## In2NP (P-4m2)
r2SCAN results
shear modulus (VRH average): 39.78 GPa
Hill-averaged Young's modulus: 104.6 GPa
polycrystalline Poisson's ratio ν (Hill average): 0.314
longitudinal wave velocity of the polycrystalline aggregate: 5.107 km/s
aggregate shear-wave velocity V_S: 2.658 km/s
Debye temperature Θ_D from the average sound velocity: 324.9 K

## Na3ClI2 (P-3m1)
PBE results
mean atomic volume: 30.7 Å³/atom